Task: estimate the PBEsol result for CuInY (P63/mmc).
Answer: c33 91.44 GPa, c44 48.54 GPa, direction-averaged Drude plasma frequency 5.139 eV, intraband plasma energy for polarisation parallel to the basal plane 4.362 eV, Drude ħω_p (c-axis component) 6.418 eV and product of resistivity and electron mean free path, averaged over directions 11.53 10⁻¹⁶ Ω m²

Task: estimate the PBEsol result for Ir5PTi (P4/mmm).
Answer: c33 507.4 GPa, c44 155.7 GPa, ν (Hill average) 0.278, longitudinal wave velocity of the polycrystalline aggregate 5.515 km s⁻¹, transverse wave speed c_T in a polycrystalline solid 3.060 km s⁻¹ and θ_D from the mean sound velocity 419.4 K

Q: What does HSE06 give for Cu4P2Sr (R-3m)?
A: The c33 is 151.7 GPa, the c44 is 32.24 GPa, the ν (Hill average) is 0.309, the longitudinal wave velocity of the polycrystalline aggregate is 4.853 km s⁻¹, the transverse wave speed c_T in a polycrystalline solid is 2.553 km s⁻¹ and the θ_D from the mean sound velocity is 337.6 K.

Q: What does PBEsol give for Nb2Rh (I4/mcm)?
A: The c33 is 374.3 GPa, the c44 is 67.28 GPa, the direction-averaged Drude plasma frequency is 3.415 eV, the intraband plasma energy for polarisation parallel to the basal plane is 3.428 eV, the Drude ħω_p (c-axis component) is 3.389 eV and the product of resistivity and electron mean free path, averaged over directions is 14.50 10⁻¹⁶ Ω m².

Q: What does HSE06 give for Br6LaNaSr (P3)?
A: The c33 is 45.08 GPa, the c44 is 18.97 GPa, the ν (Hill average) is 0.304, the longitudinal wave velocity of the polycrystalline aggregate is 3.303 km s⁻¹, the transverse wave speed c_T in a polycrystalline solid is 1.753 km s⁻¹ and the θ_D from the mean sound velocity is 188.7 K.

Task: estimate the PBEsol result for AsGeNi5 (P4/mmm).
Answer: c33 240.9 GPa, c44 97.70 GPa, ν (Hill average) 0.349, longitudinal wave velocity of the polycrystalline aggregate 5.684 km s⁻¹, transverse wave speed c_T in a polycrystalline solid 2.734 km s⁻¹ and θ_D from the mean sound velocity 401.9 K

Task: estimate the HSE06 result for CSbZr6 (R-3).
Answer: c33 208.5 GPa, c44 59.10 GPa, ν (Hill average) 0.275, longitudinal wave velocity of the polycrystalline aggregate 5.420 km s⁻¹, transverse wave speed c_T in a polycrystalline solid 3.020 km s⁻¹ and θ_D from the mean sound velocity 363.7 K

Task: estimate the PBEsol result for AuNiSn (P4/nmm).
Answer: c33 219.3 GPa, c44 14.89 GPa, direction-averaged Drude plasma frequency 5.927 eV, intraband plasma energy for polarisation parallel to the basal plane 5.801 eV, Drude ħω_p (c-axis component) 6.171 eV and product of resistivity and electron mean free path, averaged over directions 9.162 10⁻¹⁶ Ω m²

Q: What does PBEsol give for Ag2Mg6Pd (P-3m1)?
A: The c33 is 133.8 GPa, the c44 is 21.38 GPa, the ν (Hill average) is 0.322, the longitudinal wave velocity of the polycrystalline aggregate is 4.434 km s⁻¹, the transverse wave speed c_T in a polycrystalline solid is 2.271 km s⁻¹ and the θ_D from the mean sound velocity is 286.7 K.

Q: What does PBEsol give for AlCl5Cs2 (I4mm)?
A: The c33 is 17.45 GPa, the c44 is 7.15 GPa, the ν (Hill average) is 0.294, the longitudinal wave velocity of the polycrystalline aggregate is 2.482 km s⁻¹, the transverse wave speed c_T in a polycrystalline solid is 1.341 km s⁻¹ and the θ_D from the mean sound velocity is 138.7 K.

Task: estimate the HSE06 result for B2CoNiSc (I-4m2).
Answer: c33 348.2 GPa, c44 168.6 GPa, ν (Hill average) 0.206, longitudinal wave velocity of the polycrystalline aggregate 8.390 km s⁻¹, transverse wave speed c_T in a polycrystalline solid 5.108 km s⁻¹ and θ_D from the mean sound velocity 780.5 K

Task: estimate the BEEF-vdW result for BaCdO2 (P3121).
Answer: c33 85.68 GPa, c44 15.86 GPa, ν (Hill average) 0.375, longitudinal wave velocity of the polycrystalline aggregate 3.921 km s⁻¹, transverse wave speed c_T in a polycrystalline solid 1.756 km s⁻¹ and θ_D from the mean sound velocity 214.8 K

Task: estimate the PBEsol result for GeNbTi (I4/mmm).
Answer: c33 319.5 GPa, c44 57.95 GPa and ν (Hill average) 0.378

Task: estimate the PBEsol result for GePd3Sr2 (R-3m).
Answer: c33 151.4 GPa, c44 13.92 GPa, direction-averaged Drude plasma frequency 4.385 eV, intraband plasma energy for polarisation parallel to the basal plane 3.584 eV, Drude ħω_p (c-axis component) 5.656 eV and product of resistivity and electron mean free path, averaged over directions 15.44 10⁻¹⁶ Ω m²

Q: What does LDA give for ScSr2 (I4/mmm)?
A: The c33 is 28.66 GPa, the c44 is 23.17 GPa, the product of resistivity and electron mean free path, averaged over directions is 26.06 10⁻¹⁶ Ω m², the in-plane ρλ product is 22.52 10⁻¹⁶ Ω m², the c-axis resistivity scaling figure of merit (ρ_0λ) is 37.99 10⁻¹⁶ Ω m² and the ν (Hill average) is 0.268.

Q: What does PBEsol give for LaPRu (P4/nmm)?
A: The c33 is 28.02 GPa, the c44 is 31.67 GPa, the ν (Hill average) is 0.187, the longitudinal wave velocity of the polycrystalline aggregate is 3.950 km s⁻¹, the transverse wave speed c_T in a polycrystalline solid is 2.450 km s⁻¹ and the θ_D from the mean sound velocity is 292.3 K.